Task: estimate the HSE06 on r2SCAN geometries result for MgZnO2 (Pmc21) with Ce on 12.5% of the Zn sites (2.6×10²¹ cm⁻³) (ordered alloy, periodic array of neutral dopants, at the undoped r2SCAN lattice, no spin-orbit coupling) (remark: not checked against measurements; unreliable, as the coarse k-mesh may polarize the carriers falsely).
Answer: spin magnetic moment per dopant atom 1.02 μB, μ(Ce) 0.93 μB and mag. moment on the atoms bonded to Ce -0.03 μB

Q: What does LAK on r2SCAN geometries give for InSb (F-43m) with C on 3.12% of the In sites (4.5×10²⁰ cm⁻³) (periodic array of neutral dopants, at the undoped r2SCAN+rVV10 lattice, no spin-orbit coupling) (remark: not checked against measurements; its carriers are neither clearly free nor bound)?
A: The spin magnetic moment per dopant atom is 0.18 μB, the μ(C) is 0.01 μB and the mag. moment on the atoms bonded to C is 0.06 μB.

Q: What does r²SCAN give for 3C-SiC (F-43m) with Mn on 3.12% of the Si sites (1.5×10²¹ cm⁻³) (periodic array of neutral dopants, at the undoped r2SCAN lattice, no spin-orbit coupling) (remark: not checked against measurements)?
A: The spin magnetic moment per dopant atom is 3 μB, the μ(Mn) is 2.96 μB and the mag. moment on the atoms bonded to Mn is -0.25 μB.

Task: estimate the TASK on r2SCAN geometries result for 3C-SiC:Zn (F-43m, [Zn] = 1.5×10²¹ cm⁻³, 3.12% of C sites) (neutral dopants in a periodic supercell, undoped r2SCAN lattice parameters, without SOC) (remark: not checked against measurements).
Answer: spin magnetic moment per dopant atom 2 μB, μ(Zn) 0.41 μB and mag. moment on the atoms bonded to Zn 0.43 μB

Task: estimate the LAK on r2SCAN geometries result for diamond (Fd-3m structure) in which thallium substitutes for 1.56% of the carbon atoms (2.8×10²¹ impurities per cubic centimeter) (neutral dopants in a periodic supercell, undoped r2SCAN lattice parameters, without SOC) (remark: not checked against measurements).
Answer: spin magnetic moment per dopant atom 1 μB, μ(Tl) 0.18 μB and mag. moment on the atoms bonded to Tl 0.38 μB

Q: What does r²SCAN give for ZnO (P63mc) with Mo on 6.25% of the Zn sites (2.6×10²¹ cm⁻³) (periodic array of neutral dopants, at the undoped r2SCAN lattice, site symmetry m, no spin-orbit coupling) (remark: not checked against measurements; another form is close in energy, and other methods may prefer it)?
A: The spin magnetic moment per dopant atom is 2.94 μB, the μ(Mo) is 2.32 μB and the mag. moment on the atoms bonded to Mo is 0.20 μB.